[GW (G0W0 from r²SCAN)] Al3InP2As2 (space group No. 25): calculated direct gap E_g,dir = 2.088 eV
[PET-OMAD-S (machine-learned potential)] Al2NP (space group No. 31) (remark: without LO-TO splitting): highest phonon wavenumber at q = 0 (without LO–TO splitting) = 621 1/cm
[r²SCAN+D3(BJ)] RhAsSe (space group No. 198), under 5 GPa pressure (remark: without LO-TO splitting): highest phonon wavenumber at q = 0 (without LO–TO splitting) = 296 1/cm
[DFT (r2SCAN)] CdBaOSe (space group No. 186): length of lattice vector a = 4.308 Å, unit-cell parameter c = 12.67 Å, mass density = 5.620 g/cm^3, nearest-neighbor distance averaged over all atoms = 2.379 Å
[HSE12s] Zr2TiGa (space group P4/mmm), on the lattice of Zr2TiSn: calculated energy band gap = 0.00 eV
[DFT (r2SCAN)] Al5Ga2Sb7 (space group No. 160): calculated energy band gap = 0.95 eV
[DFT (r2SCAN)] ordered InP0.25As0.75 (space group No. 38): average volume per atom = 27.8 Å³ per atom
[DFT-PBEsol] RbC2O2 (space group C2/m): lowest zone-centre optic mode frequency (negative when imaginary) = 63.41 1/cm, orientationally averaged electronic relative permittivity ε_r,∞ = 2.660, n_∞ (orientational average) = 1.631
[DFT (r2SCAN)] Pd2MgSb (space group No. 71): average volume per atom = 17.1 Å³ per atom
[PET-OMat-S+D3(BJ) (machine-learned potential)] Co4Sb3AsS4 (space group No. 1): Hill-averaged shear modulus G_H = 87.61 GPa, Hill Young's modulus E_H = 216.3 GPa, ω_max(Γ) of the simulation cell = 380.6 1/cm, mixing energy relative to CoAsS and CoSbS in the Pca21 structure = 16.83 meV atom⁻¹, ν_VRH = 0.234, polycrystalline longitudinal sound velocity = 5.944 km s⁻¹
[hybrid DFT (HSE06)] La2Pd2PBiO2 (space group No. 99), under 5 GPa pressure: average volume per atom = 18.5 Å³ per atom
[MACE-MPA-0 (machine-learned potential)] LiCaP (space group No. 194): elastic stiffness c44 = 34.46 GPa, ν_VRH = 0.194, polycrystalline longitudinal sound velocity = 6.448 km s⁻¹, v_t (polycrystal) = 3.975 km s⁻¹, Θ_D (elastic) = 486.6 K
[LAK] ZrHfCa2Ge2O10 (space group No. 2) (remark: doubtful: the cells may differ in a second way, such as a distortion that only some of them made, so their differences needn't come from the stated change): calculated energy band gap = 4.76 eV
[DFT (r2SCAN)] radium selenide (space group No. 225), lattice parameters set to RaTe values: orientationally averaged electronic relative permittivity ε_r,∞ = 4.380, n_∞ (orientational average) = 2.093, birefringence (n_e − n_o) = 0.000
[SCAN] silicon diselenide (space group No. 140): calculated direct gap E_g,dir = 1.968 eV
[hybrid DFT (HSE06)] InLuSe2 (space group No. 160), +1% (0001) biaxial strain, out-of-plane dimension fixed: calculated direct gap E_g,dir = 2.107 eV, elastic strain energy = 1.583 meV atom⁻¹, average in-plane stress (tensile positive) = 0.895 GPa
[DFT-PBEsol] BiHgLiF6 (space group No. 143): average volume per atom = 12.2 Å³ per atom
[DFT (r2SCAN)] SrCaMn4P4 (space group Cmmm) (remark: doubtful: it relaxed to a cell whose proportions differ from the given one's by over 8%): ΔE_f = -0.81 eV/atom
[DFT-PBEsol] NbRu (space group Pmmn): ΔE_f = 0.09 eV/atom
[OFR2] AuAsO2 (space group No. 11): reciprocal of the direction-averaged inverse hole effective mass = 0.973 m_0
[DFT (r2SCAN)] CdK2SiTe4 (space group No. 121), +3.6% [110]/[001] shear strain: lowest zone-centre optic mode frequency (negative when imaginary) = 45.22 1/cm, orientationally averaged electronic relative permittivity ε_r,∞ = 6.035, n_∞ (orientational average) = 2.457
[hybrid DFT (HSE06)] Sn2MgO5 (space group No. 63): calculated direct gap E_g,dir = 3.771 eV
[hybrid DFT (HSE06)] BaAg2SiS4 (space group I-42m): average volume per atom = 23.3 Å³ per atom
[PET-OMAD-S+D3(BJ) (machine-learned potential)] HfSe2Br2 (space group C2/m) (remark: without LO-TO splitting): highest phonon wavenumber at q = 0 (without LO–TO splitting) = 302 1/cm